Q: What does harmonic transition-state theory on optB88-vdW//rev-vdW-DF2 give for the reaction Ta(N(CH3)2)* + H* → Ta* + HN(CH3)2* on N-terminated ε-TaN(10-11) (remark: the same calculation in rev-vdW-DF2 missed its lab check on barriers; the saddle is only one stage's, and another may be higher; DFT didn't follow the whole path)?
A: The log10 of the forward rate constant in s⁻¹ (200 °C, per site at unit coverages) is -14.0, the log10 of the forward rate constant in s⁻¹ (300 °C, per site at unit coverages) is -9.5, the log10 of the forward rate constant in s⁻¹ (400 °C, per site at unit coverages) is -6.3 and the log10 of the backward rate constant in s⁻¹ (300 °C, per site at unit coverages) is 3.4.

Task: estimate the harmonic transition-state theory on RPBE//rev-vdW-DF2 result for the reaction CHCO* → CH* + CO* on Ru(0001).
Answer: log10 of the forward rate constant in s⁻¹ (200 °C) 11.1, log10 of the forward rate constant in s⁻¹ (300 °C) 11.6, log10 of the forward rate constant in s⁻¹ (400 °C) 11.9 and log10 of the backward rate constant in s⁻¹ (300 °C, per site at unit coverages) 0.9

Q: What does harmonic transition-state theory on optB88-vdW//rev-vdW-DF2 give for the reaction Ta(CH3)3Cl* + AlH(CH3)2Cl* → Ta(CH3)4Cl* + AlH(CH3)Cl* on Al-terminated Al3Ta(110) (remark: the same calculation in rev-vdW-DF2 missed its lab check on barriers; close to its periodic image, so may depend on the cell's size)?
A: The log10 of the forward rate constant in s⁻¹ (200 °C, per site at unit coverages) is -10.0, the log10 of the forward rate constant in s⁻¹ (300 °C, per site at unit coverages) is -6.3, the log10 of the forward rate constant in s⁻¹ (400 °C, per site at unit coverages) is -3.7 and the log10 of the backward rate constant in s⁻¹ (300 °C, per site at unit coverages) is 1.9.

Task: estimate the harmonic transition-state theory on optB88-vdW//rev-vdW-DF2 result for the reaction SiOH* → OH* + Si* on Mo(110) (remark: the same calculation in rev-vdW-DF2 missed its lab check on barriers).
Answer: log10 of the forward rate constant in s⁻¹ (200 °C) 4.3, log10 of the forward rate constant in s⁻¹ (300 °C) 5.6, log10 of the forward rate constant in s⁻¹ (400 °C) 6.6 and log10 of the backward rate constant in s⁻¹ (300 °C, per site at unit coverages) 4.0